DFT results

| crystal | system | theory | remark | result |
|---|---|---|---|---|
| amorphous In-Ga oxide (In:Ga = 1:1) | O vacancy holding two H (charge +2) | r2SCAN | not checked against measurements; a learned potential made the glass; without the cell's charged background, about 0.2 eV higher per unit of positive charge; with the core hole its sign may differ; some sites aren't minima in HSE06 | O 1s core-level shift ΔE_B in the initial-state approximation, averaged over O within 4 Å of the defect excluding hydroxyl groups and referenced to those atoms without the defect (mean value for 4 sites) 0.20 eV; initial-state chemical shift of the O 1s binding energy (average for O up to 4 Å from the defect, OH groups excluded, relative to their own defect-free values, lower end of the range over 4 sites) 0.13 eV; initial-state ΔE_B(O 1s) (mean for non-hydroxyl O within 4 Å of the defect, referenced to the same atoms in the defect-free cell, highest of 4 sites) 0.29 eV |
| pair of neutral Sc and Br atoms in vacuum | lowest potential curve found, separated-atom asymptote set to zero | scalar-relativistic PBE0 | not checked against measurements | pair potential V(r) at r = 0.25 Å 7967.2 eV; pair potential V(r) at r = 0.3 Å 5197.3 eV; pair potential V(r) at r = 0.35 Å 3595.7 eV; pair potential V(r) at r = 0.4 Å 2557.3 eV; pair potential V(r) at r = 0.45 Å 1793.3 eV; pair potential V(r) at r = 0.5 Å 1291.7 eV |